Simulation summary

a-Al2O3 with a surface OH coverage of 7.2 per nm², bis(tert-butylimido)bis(dimethylamido)molybdenum adsorbed on a full inhibitor layer of butylphosphonic acid (bound by BuPO3H2 + OH* → PC4H10O3* + H2O; 5.4 per nm²), less one molecule per cell,, 1.11 nm² cell, gas at 10 Pa; transition-state theory on r2SCAN+rVV10 (remark: not checked against measurements; crowded by its periodic images; one patch of a glass that a learned potential made; the reference layer relaxed to a lower form; the slab has a lower form; with estimated vibrations); log10 of the fractional coverage of physisorbed or chemisorbed intact molecules in equilibrium with the gas at 250 °C, not counting reactions: -7.9
polar orthorhombic (Pca21) HfO2 with Al on 6.25% of the cation sites, Ti on 3.12% of the cation sites and compensating vacancies on 1.56% of the O sites, stress-free, one quasi-random Hf29Al2TiO63 cell; r2SCAN+rVV10; effective coordination number of oxygen: 3.3; mean bond length of oxygen atoms: 2.100 Å
CH3C(C)CC(CH3)CO* → CH3C(C)CCCH3* + CO* on Ru(10-11); rev-vdW-DF2 (remark: not checked against measurements); ΔE_rxn (species adsorbed separately): -0.38 eV
the reaction MoO(OH)Cl2* + H* → MoOCl2* + H2O* on Si-terminated hexagonal MoSi2(10-11); harmonic transition-state theory on r2SCAN+rVV10//rev-vdW-DF2 (remark: the same calculation in rev-vdW-DF2 missed its lab check on barriers); 200 °C forward rate constant per site at unit coverages, log10(k/s⁻¹): -5.7; 300 °C forward rate constant per site at unit coverages, log10(k/s⁻¹): -2.4; 400 °C forward rate constant per site at unit coverages, log10(k/s⁻¹): -0.1; log10 k_b (s⁻¹ per site, unit coverages) at 300 °C: 2.1
polar o-ZrO2 co-doped on the cation sublattice with Ga (3.12%) and Ta (3.12%), stress-free, one quasi-random Zr30GaTaO64 cell, uniform polarization reversal through the tetragonal structure; PBEsol (remark: the same calculation in r2SCAN+rVV10 missed its lab check; real films switch at far lower fields); E_c (intrinsic, max. path slope, forward): 7.6 MV/cm; intrinsic switching field from the maximum slope of the energy path, backward: 8.8 MV/cm
a free-standing (110) film of 6 cation layers cut from tetragonal (P42/nmc) HfO2, indexed on a 3.6 × 3.6 × 5.2 Å cell, with 1 NH3 taken up on each face per 26 Å² cell; r2SCAN+rVV10 (remark: not checked against measurements; the film left that phase as it relaxed, and what it became depends on the search); percentage change from bulk in the separation of cation layers 1 and 2 (labelled from the surface inwards, mean of upper and lower faces): 4.1 %; percentage change from bulk in the separation of cation layers 2 and 3 (labelled from the surface inwards, mean of upper and lower faces): 4.4 %; percentage change from bulk in the separation of cation layers 3 and 4 (labelled from the surface inwards, mean of upper and lower faces): 4.4 %
Si(110) slab with a single H atom adsorbed on every top-layer atom, loss peak (mostly the Si-H stretch of SiH bonded to three Si) in the infrared difference spectrum (after less before, reacting groups only, field normal to the surface, 20 cm-1 line width) of the step Si-H* + SiMe3(NMe2) → Si-SiMe3* + HNMe2, 1.3 nm² cell; r2SCAN+rVV10 (remark: not checked against measurements; this method's intensities are noisy on Si and Ge, and weak ones by twofold or more; the product may have lower forms); decrease in IR intensity per cell (single-line equivalent, matched by peak height): 27 km/mol
polar o-ZrO2 co-doped on the cation sublattice with Y (6.25%) and Ta (6.25%), (001) film at 0% biaxial strain, one quasi-random Zr28Y2Ta2O64 cell; r2SCAN+rVV10 (remark: not checked against measurements); mean static dielectric constant at fixed strain: 25.4; κ along the surface normal of the film (static, fixed strain): 27.1; average high-frequency dielectric constant ε_∞: 5.04; low-frequency dielectric constant along [100], the long axis, at constant strain: 21.7; static dielectric constant along b at fixed strain: 27.5; ε_33^S (static, polar axis c): 27.1
Si dopant on the Zr site at the 180° (010) domain wall in orthorhombic Pca2_1 ZrO2, with the tetragonal pattern kept and the polar layers in register, charge 0, defect at (0, 0, 0) of the non-polar parent's cell, one defect per 54 Å² of wall; LDA on r2SCAN+rVV10 geometries (remark: not checked against measurements; the defect partly reverses its neighbours); abs(E_domain 1 − E_domain 2) of the defect: 0.001 eV
glassy Ga2O3, Ga atom (bonded to 5 O; 3.69 Å from the defect) at interstitial H (charge +1; as a hydroxyl; nearest metals Ga at 2.3 Å, Ga at 2.3 Å, Ga at 2.8 Å, Ga at 2.8 Å and Ga at 3.2 Å); LAK on r2SCAN geometries (remark: such values missed their lab check; a learned potential made the glass); ⁷¹Ga quadrupolar coupling constant C_Q: 17.2 MHz
aqueous InCl2(H2O)-PH2 + HF reaction (In–P cleavage, InP cluster model), 3 further explicit waters, etchant at 1 mol/L, a path on which the metal first binds the new group; PBE0-D3(BJ)/SMD//B3LYP-D4 (remark: this method missed its lab check; the change with temperature is unreliable; the metal has fewer neighbors than in many solids, so may react far more easily than its film; the metal may hold too few waters; ωB97M-V's barriers on metals are below measured ones); log10 of the reaction rate per bond in 1/s from the Eyring equation at 80 °C with 1 M etchant: 3.4
low quartz (silicon(IV) oxide), vacancy–F complex (VSi–FO), charge +1, atom: O with 2 O at 1.42 to 1.49 Å, part of the defect; HSE06 ΔSCF on r2SCAN geometries (remark: such values missed their lab check; an unsure alignment); O 1s core-electron binding energy shift (ΔCEBE) relative to the pristine lattice: 3.43 eV
F–P bond cleavage in adsorbed PF on Mo(110), leaving F* and P*; harmonic transition-state theory on rev-vdW-DF2 (remark: this method missed its lab check on barriers); 200 °C forward rate constant, log10(k/s⁻¹): 7.2; 300 °C forward rate constant, log10(k/s⁻¹): 8.1; 400 °C forward rate constant, log10(k/s⁻¹): 8.8; log10 k_b (s⁻¹ per site, unit coverages) at 300 °C: -1.1
low-density amorphous InGaZnO4 (5.24 g/cm³), Ga atom (bonded to 4 O at 1.83 to 1.91 Å), defect-free, quenched sample 1; r2SCAN (remark: such values missed their lab check; a learned potential made the glass); ⁷¹Ga quadrupolar coupling constant C_Q: -11.2 MHz; quadrupole asymmetry parameter η: 0.83
interstitial hydrogen near the interface between amorphous HfO2 and the underlying amorphous In3GaZn2O8, 6.2 Å into the amorphous HfO2 from interface 2, bonded to 1 O at charge +1, bonded to 3 Hf at charge -1, Fermi level at the VBM of amorphous In3GaZn2O8, against H2 molecules; HSE06 (remark: one site in one model; not checked against measurements); formation energy, charge state +1: -3.21 eV; formation energy, charge state -1: 4.54 eV
amorphous In-Ga-Zn oxide (In:Ga:Zn = 10:1:1), Ga atom (bonded to 4 O; 3.21 Å from the defect) at an O vacancy holding two H (charge +2; as one H on metal and a hydroxyl; the missing O was bonded to 3 In; nearest metals In at 1.8 Å, In at 2.3 Å, In at 2.3 Å, In at 3.2 Å and In at 3.6 Å); HSE06 on r2SCAN geometries (remark: such values missed their lab check; a learned potential made the glass); ⁷¹Ga quadrupolar coupling constant C_Q: 12.7 MHz
aluminium nitride (AlN), C incorporated on the Al sublattice (CAl), charge +1, no free-carrier scattering, 1e20 defects/cm³, averaged over directions; PBEsol (partly with r2SCAN force constants) + T-matrix and Boltzmann transport (remark: the same calculation in r2SCAN missed its lab check on dopants that give free carriers; the defect's scattering is probably a little low); phonon thermal conductivity at 200 K: 375 W/m-K; phonon thermal conductivity at 400 K: 155 W/m-K; phonon thermal conductivity at 600 K: 99.8 W/m-K
the aqueous cleavage of the Si-O bond of Si(OSiH3)2(OH)-OSiH3 (a cluster model of SiO2) by HF, 3 further explicit waters, etchant at 1 mol/L, associative path; ωB97M-V/SMD//B3LYP-D4 (remark: this method missed its lab check); electronic energy ΔE of the prereaction complex referenced to the free reactants: -28.9 kJ/mol; ΔE_elec of TS1 (Si–F formation, 2 H transfers) vs. separated reactants: -10.1 kJ/mol; electronic energy of adduct IM1 with respect to the separated reactants: -29.4 kJ/mol; relative electronic energy of TS2 (H transfer, separated reactants as zero): -21.3 kJ/mol; E_el(INT2, adduct) − E_el(separated reactants): -27.7 kJ/mol; ΔE_el of the Si–O bond-breaking transition state TS3 vs. separated reactants: -25.2 kJ/mol
gas-phase dissociation AsCl2(NHMe)⁺ → AsCl2⁺ + NHMe; ωB97M-V//ωB97X-D3(BJ) (remark: not checked against measurements; the ion is at best metastable); 0 K dissociation energy: 2.41 eV
monoclinic (P21/c) ZrO2 with Gd on 6.25% of the cation sites, Ge on 3.12% of the cation sites and compensating vacancies on 1.56% of the O sites, stress-free, one quasi-random Zr29Gd2GeO63 cell; LDA; mean static dielectric constant at fixed strain: 19.2; lowest principal static dielectric constant at constant strain: 16.0; intermediate principal clamped static permittivity ε^S: 19.9; largest principal low-frequency dielectric constant, clamped (fixed strain): 21.6
an isolated pair of neutral Tl and Bi atoms, lowest electronic state found, head-on collision, by centre-of-mass energy; scalar-relativistic MP2 (remark: not checked against measurements; lacks spin-orbit coupling, which matters here); minimum interatomic separation R_min in a collision at 1 eV: 2.219 Å; minimum interatomic separation R_min in a collision at 3 eV: 2.074 Å; minimum interatomic separation R_min in a collision at 10 eV: 1.852 Å; minimum interatomic separation R_min in a collision at 30 eV: 1.614 Å; minimum interatomic separation R_min in a collision at 100 eV: 1.337 Å
the aqueous cleavage of the Sc-O bond of ScF2(H2O)-OSc(OH)2(H2O) (a cluster model of Sc2O3) by acid hydrolysis with H3O⁺, 3 further explicit waters, etchant at 1 mol/L, hydrolysis; ωB97M-V/SMD//B3LYP-D4 (remark: this method missed its lab check; includes the metal's uptake of water; the metal may hold too few waters; forms with a further bridge, which can be much lower, were left out); electronic energy ΔE of the prereaction complex referenced to the free reactants: -201.1 kJ/mol; ΔE_elec(TS, Sc–O cleavage) vs. separated reactants: -149.7 kJ/mol; electronic energy of the exit-channel complex relative to the separated-reactant asymptote: -163.4 kJ/mol
HfO2/SiO2 bilayer on (001)-oriented Si0.75Ge0.25 epitaxially strained to the Si lattice, O atom (bonded to 2 Si at 1.65 to 1.66 Å with an angle of 139°; 2.6 Å from the defect's centre; 2.9 Å into the amorphous SiO2 from the Si0.75Ge0.25/SiO2 interface at the channel's upper face) at an O vacancy (charge 0; 2.2 Å into the amorphous SiO2 from the Si0.75Ge0.25/SiO2 interface at the channel's upper face) in a stack; PBEsol ΔSCF on HSE06 geometries (remark: atoms' shifts narrowly missed their lab check; one small model of the interface; the alloy is an ordered stand-in); O 1s core-level shift (CLS) referenced to the mean binding energy within the a-SiO2 on the channel's upper side in the absence of the defect: -0.37 eV; initial-state part of the O 1s shift (relative to the mean line inside the amorphous SiO2 on the channel's upper face without the defect): -0.13 eV; final-state (screening) part of the O 1s shift (relative to the mean line inside the amorphous SiO2 on the channel's upper face without the defect): -0.24 eV
β-Si3N4 (0001) with surface densities of 6.0 nm⁻² for NH2 and 6.0 nm⁻² for NH, surface N atom (bonded to H and Si, and to Ta of the adsorbate; donating an H bond to N; 0.1 Å above the adsorbate-free surface's top heavy atom) beside intact adsorbed TaCl5, coverage 0.67 per nm²; r2SCAN ΔSCF on r2SCAN+rVV10 geometries (remark: its lab check passed, but had no case like this; a bond of the surface opens); N 1s XPS peak position on a binding-energy scale zeroed at the adsorbate-free surface's vacuum level and calibrated with one measured line: 400.48 eV; N 1s binding energy shift relative to the substrate peak: 0.06 eV; initial-state contribution to the substrate-referenced nitrogen 1s binding-energy shift: 0.25 eV; N 1s XPS shift due to final-state effects, measured from the substrate's own peak: -0.19 eV